Simulation summary

When the reaction SiF3I* → SiF3* + I* on Si-terminated tetragonal MoSi2(112) is calculated with harmonic transition-state theory on r2SCAN+rVV10//rev-vdW-DF2 (remark: the same calculation in rev-vdW-DF2 missed its lab check on barriers), the log10 k_fwd (s⁻¹) at 200 °C is 8.3, the log10 k_fwd (s⁻¹) at 300 °C is 9.0, the log10 k_fwd (s⁻¹) at 400 °C is 9.5, the log₁₀(k_−1/s⁻¹), reverse step, per site with θ = 1 for each reacting adsorbate, T = 300 °C is -4.2 and the log10 of the reaction probability per incident gas molecule at 300 °C is -4.1. We ran r2SCAN+rVV10 on the reaction O-H* + SiPh(OMe)3 → O-SiPh(OMe)2* + MeOH (first ligand exchange) on α-Al₂O₃(0001), hydroxylated, 15.3 bridging OH groups/nm² (A = 1.37 nm² per surface cell) and found that its zero-point vibrational contribution to the activation energy out of the adsorbed precursor state is -0.13 eV, its ΔE_ZPE of the TS with respect to the separated reactants is -0.12 eV, its ZPE correction to the adsorption energy of the unreacted adsorbed state is 0.01 eV and its zero-point energy correction to the reaction energy from the separated reactants to the separated products is -0.06 eV. When an O atom (bonded to 2 In and 1 Ga; to 3 In and 1 Ga without the defect; 3.70 Å from the defect) at an O vacancy (charge +2; the missing O was bonded to 3 In and 1 Ga; nearest metals In at 2.2 Å, Ga at 2.4 Å, In at 2.4 Å, In at 2.6 Å and Ga at 3.4 Å) in amorphous InGaZnO4 is calculated with r2SCAN meta-GGA (remark: not checked against measurements; a learned potential made the glass; without the cell's charged background, about 0.2 eV higher per unit of positive charge; with the core hole its sign may differ), the O 1s XPS binding energy shift (initial-state approximation) referenced to the mean of all O sites in the defect-free film is -0.10 eV and the O 1s BE shift (initial state only, same atom, defective minus pristine) is -0.55 eV. We ran r2SCAN+rVV10 on the reaction O-H* + Ru(acac)3 → O-Ru(acac)2* + Hacac (Ru(acac)3 = tris(acetylacetonato)ruthenium) at a full inhibitor layer of acetic acid (bound by AcOH + OH* → C2H3O2* + H2O; 0.7 per nm²) on methylated amorphous SiO2 (a model of SiOCH), with 2.8 Si-CH3 and 1.4 OH per nm² (1.45 nm² cell) (remark: not checked against measurements; one patch of a glass that a learned potential made; the slab may have a lower form) and found that its transition-state level, with the zero of energy at the separated reactants is 1.32 eV, its reaction energy to the adsorbed products, relative to the separated reactants is 0.17 eV and its E(separated products) − E(separated reactants) is 1.52 eV. When interstitial H at the coincidence interface of tetragonal MoSi2(110) with N-terminated TiN(111) (one solute atom per 0.71 nm², matched at 4:9 surface cells, rotated by 0.1°, TiN strained by 0.9% and 0.6%) is calculated with r2SCAN meta-GGA (remark: not checked against measurements; an idealized interface, with no sites tried inside the TiN; the fracture surfaces are metastable), the fracture-surface segregation energy of an interstitial solute relative to bulk MoSi₂, solute on the TiN side (negative if bound) is -2.59 eV. When the reaction HBr(g) → HBr(surface, split or whole) on HBr-adsorbed anatase TiO₂(101) (1.7 HBr/nm², initially bare) (surface area of 1.16 nm² per cell) is calculated with rev-vdW-DF2//r2SCAN+rVV10 (remark: not checked against measurements), the mean differential reaction energy over the range from zero to this coverage is -1.04 eV and the incremental reaction energy, averaged from 0.9 per nm² up to this coverage is -1.14 eV. We ran scalar-relativistic Hartree-Fock on an isolated Mn⁰–Ga⁰ atom pair (lowest electronic state found, unrestricted calculation) (remark: unlike r2SCAN's) and found that its twice the total spin projection (2S_z) at 0.4 Å is 2, its twice the total spin projection (2S_z) at 0.7 Å is 2, its twice the total spin projection (2S_z) at 0.8 Å is 2, its twice the total spin projection (2S_z) at 0.9 Å is 2, its twice the total spin projection (2S_z) at 1.2 Å is 4 and its twice the total spin projection (2S_z) at 2 Å is 8. When C substituting for O in wurtzite ZnO is calculated with DD-RSH-CAM (remark: the host's gap may be too wide), the charge-state transition level (+4/+3) referenced to the VBM is 1.79 eV, the charge-state transition level (+4/+3) under the CBM is 2.15 eV, the charge-state transition level (+3/+2) referenced to the VBM is 2.48 eV, the charge-state transition level (+3/+2) under the CBM is 1.46 eV, the charge-state transition level (+2/0) referenced to the VBM is 2.54 eV and the charge-state transition level (+2/0) under the CBM is 1.40 eV. We ran scalar-relativistic r2SCAN on an isolated pair of neutral B atoms (lowest electronic state found, relative to the separate atoms) (remark: not checked against measurements) and found that its V(r = 0.6 Å) is 52.09 eV, its V(r = 0.7 Å) is 34.16 eV, its V(r = 0.8 Å) is 22.10 eV, its V(r = 0.9 Å) is 13.57 eV, its V(r = 1 Å) is 7.279 eV and its V(r = 1.1 Å) is 2.256 eV. We ran DFT (PBEsol) on layered hexagonal (held flat) GaN with Sc on 41.7% of the cation sites (clamped to the wurtzite phase's (0001) plane at 0% biaxial strain, one quasi-random Ga28Sc20N48 cell) (remark: not checked against measurements) and found that its energy relative to the wurtzite film is 240.2 meV per formula unit. When the reaction Hf(NMe2)4 → Hf(NMe2)3* + NMe2* (Hf(NMe2)4 = tetrakis(dimethylamido)hafnium) at a full inhibitor layer of ethanol (bound by EtOH → C2H5O* + ½ H2; 5.7 per nm²), less one molecule per cell, on bare Ru(0001) (1.57 nm² cell) is calculated with optB88-vdW//r2SCAN+rVV10 (remark: not checked against measurements; an unconfirmed saddle; the inhibitors move aside, over an unknown barrier), the transition-state level, with the zero of energy at the separated reactants is 0.61 eV, the activation energy from the adsorbed state is 1.27 eV and the ETS(inhibited) − ETS(uninhibited), each at its best site is 3.17 eV. We ran optB88-vdW//rev-vdW-DF2 on the reaction Ni(Cp)* + H* → Ni* + CpH* on Ni/Si-terminated NiSi(111) (remark: this method puts whole depositions too far uphill) and found that its reaction energy at infinite separation of the adsorbed species is 0.14 eV. When the reaction Mo((CH3)3CNH)(NH)* → Mo((CH3)3CNH)N* + H* on Mo/N-terminated β-Mo2N(001) is calculated with harmonic transition-state theory on RPBE//rev-vdW-DF2, the log10 k_fwd (s⁻¹) at 200 °C is 2.1, the log10 k_fwd (s⁻¹) at 300 °C is 4.0, the log10 k_fwd (s⁻¹) at 400 °C is 5.4 and the log₁₀(k_−1/s⁻¹), reverse step, per site with θ = 1 for each reacting adsorbate, T = 300 °C is 4.2. When the mean line of the regular Ga atoms inside the Al0.25Ga0.75N in a stack of pseudomorphic Al0.25Ga0.75N on GaN(0001) is calculated with HSE06 ΔSCF (remark: one small model of the interface; the alloy is an ordered stand-in; includes this model's interface dipole), the ΔBE(Ga 2p) vs. the GaN interior mean is 0.10 eV. When barium-doped ZrO₂ in the polar Pca2_1 phase, Ba on 3.12% of cation sites with compensating V_O on 1.56% of O sites (one Zr₃₁BaO₆₃ quasi-random supercell as a single-domain (001) film, equibiaxial strain of +1%, Voigt axes set with 1 on the long axis and 3 on the polarization vector counted from the fluorite structure) is calculated with r2SCAN+rVV10 (remark: not checked against measurements), the elastic constant C44 is 82 GPa, the elastic constant C55 is 75 GPa and the elastic constant C66 is 103 GPa. When an O vacancy near the interface of SiO₂ on Si₀.₅Ge₀.₅(001) strained to Si (within a-SiO₂, 0.7 Å beyond interface 2, first shell of 2 Si) is calculated with HSE06 hybrid DFT (remark: one site in one model; one charge is only metastable; includes a wider rearrangement of the stack; the carrier is trapped on other atoms nearby; this method missed its lab check; includes rebonding), the Franck–Condon (vertical) charge transition level, -1 → 0, above the Si₀.₅Ge₀.₅ valence band edge is 0.42 eV, the Franck-Condon relaxation energy in charge state 0 after the vertical transition from -1 is 1.71 eV and the ΔQ = (Σ mi ΔR_i²)^½ between charge states 0 and -1 is 21.9 amu^½ Å.